First-principles data

compound, space group, case, method, formation energy [eV/atom], experiment
NbRuB3, Cmcm, -, PBEsol, -0.62, -
CdSnF4, Pc, -, r2SCAN+rVV10, -2.48, -
sodium hexachlorostannate(IV), R3, -, PBEsol, -1.38, -
Li2InSb, Fm-3m, -, r2SCAN+rVV10, -0.43, -
KGeAs, R3m, -, HSE06+D3, -0.39, -
LiCuZnS2, P3m1, -, r2SCAN, -0.85, -
Sr2TaSbO6, Pc, no spin, r2SCAN, -2.74, -
LiZnSbO4, Imma, -, r2SCAN, -1.76, -
TiPtAu2, Pmmn, -, r2SCAN, -0.53, -
Th2Se, P63/mmc, -, PBE, -0.75, -
ThIrSi, I41md, -, r2SCAN, -1.10, -
YC4, Cmcm, -, r2SCAN, -0.12, -
TiO2, Cmmm, -, r2SCAN, -3.21, TiO2 (phase not stated): formation enthalpy = -939.7 kJ/mol (298.15 K)
Pb2CdWO6, R-3, no spin, HSE06, -1.51, -
Dy3GaO6, Cmc21, -, r2SCAN, -3.49, -
CsBiOBr2, P4/mmm, -, rev-vdW-DF2, -1.21, -
Na2LiAuTe2, C2/c, -, r2SCAN+rVV10, -0.84, -
Cd3AsBr3, Pm, -, r2SCAN+rVV10, -0.68, -
sodium germanide, P4/mmm, -, r2SCAN, 0.02, -
cesium hexachloroselenate, Fm-3m, -, r2SCAN+rVV10, -1.45, -
Cs2LiAlF6, P-3m1, -, r2SCAN, -3.46, -
potassium germanium trichloride, R-3, -, r2SCAN+rVV10, -1.47, -
YNi2ScO6, R3, -, HSE06, -2.33, -
ordered Mg0.5Cd0.5S, I-42d, -, HSE06+D3, -1.17, -